Calculations on a neutral Zn monovacancy (V_Zn) (8-fold site) in Ca2AgZn5 in P21/m, monoclinic (supercell size: 32 atoms) with DFT-PBEsol yield an average DOS within approximately ±0.4 eV of the Fermi level of 0.489 states/eV per atom.

With vdW-DF-cx, we obtain for a (10-10) film of AuGa (around 10 angstroms thick, outermost gallium swapped out for indium) an average DOS within approximately ±0.2 eV of the Fermi level of 0.409 states/eV per atom.